Calculated properties

compound & symmetry & method & result \\
\hline
monoclinic Li₆ZnGe₂ & C2/m & DFT (r2SCAN) & Zn–Ge nearest-neighbor distance 2.35 Å; Li–Ge nearest-neighbor distance 2.61 Å; shortest Li–Li bond length 2.63 Å \\
K3Ce3ZrS8 & R-3m & r2SCAN+rVV10 & Zr–S nearest-neighbor distance 2.61 Å; Ce–S nearest-neighbor distance 2.83 Å; K–S nearest-neighbor distance 3.18 Å \\
hexagonal HfPd₂Zn₃ & P6/mmm & DFT (r2SCAN) & shortest Zn–Zn bond length 2.51 Å; Pd–Zn nearest-neighbor distance 2.60 Å; Hf–Pd nearest-neighbor distance 2.89 Å \\
rhombohedral Sc₄Cu₂AgAl & R3̄m & DFT (r2SCAN) & Sc–Cu nearest-neighbor distance 2.77 Å; Sc–Ag nearest-neighbor distance 2.87 Å; Sc–Al nearest-neighbor distance 2.88 Å \\